Simulation summary

CuMn$_2$Si [P4/mmm] by RPA@PBEsol (remark: doubtful: it includes the strain energy of another functional's geometry) -> E$_{form}$ -0.11 eV/atom
CuLi$_4$NCl$_2$ [Immm] by PET-MAD-S 1.6 (machine-learned potential) (remark: without LO-TO splitting) -> highest optical phonon frequency at Γ 781 cm⁻¹
Au$_2$CaSr [Fm$\bar{3}$m] by optPBE-vdW -> DOS within ~0.2 eV of E$_F$ 0.728 states/eV per atom, average electron speed at the Fermi level 6.210 10⁵ m/s
CaMg5P4 [P-3m1] by DFT-PBEsol -> C13 31.87 GPa, C33 101.6 GPa, C44 38.99 GPa, ν (Hill average) 0.259, longitudinal acoustic velocity (polycrystalline average) 6.839 km s⁻¹, polycrystalline shear wave velocity 3.899 km s⁻¹